With PBEsol, we obtain for tetragonal Ge5S4Te [I-4m2, #119] a wavenumber of the lowest-lying optical phonon at the Brillouin zone centre (negative if imaginary) of -64.83 cm^-1.

With HSE06, we obtain for orthorhombic BaCu2P4 [Fddd, #70] (using the BaAu2P4 cell parameters) a theoretical direct band gap of 0.885 eV.